Computed values

When BiSb(PO4)2 (Pm) is calculated with DFT (r2SCAN), the highest vibration at Γ, without the longitudinal shift is 1101 cm⁻¹, the scattering efficiency of the strongest Raman line between 120 and 400 cm⁻¹ is 123.3 10⁻⁹ per cm and steradian, the scattering efficiency of all the Raman lines between 120 and 400 cm⁻¹, longitudinal ones aside is 346.1 10⁻⁹ per cm and steradian and the share of the strongest Raman line between 120 and 400 cm⁻¹ in the spectrum's area is 19 %.
When Ba₂NiTiO₆ (R3̄m) is calculated with r²SCAN+rVV10, the density is 6.08 g/cm³, the energy above competing phases is 0 meV/atom and the cohesive energy is 5.89 eV/atom.
We ran DFT (r2SCAN) on CsAu(IO3)4 (C2) and found that its magnetic moment is 0.00 μB/atom.
When TiGe₂F₆ (C2/m) is calculated with r²SCAN+D4, the density is 3.50 g/cm³ and the energy above competing phases is 205 meV/atom.
We ran DFT (r2SCAN) on CsNdNb₂O₇ (P4/mmm) and found that its depth of the polar well is 0.0 meV per atom and its barrier to reversing the polarisation is 0.0 meV per atom.
We ran DD-r²SCANH with spin-orbit coupling on CaZn(SCN)₄ (P1̄) and found that its excess of the least direct gap over the band gap by DD-r2SCANH is 0.06 eV.
We ran r²SCAN, of the electrons alone on K2TiS3 (Cmcm) and found that its refractive index is 2.170.
We ran r²SCAN+rVV10, for the best-conducting or the mean polarisation on Ni₂SbTe (P6̄m2) and found that its energy of the lowest plasmon for the best-conducting or the mean polarisation is 18.91 eV.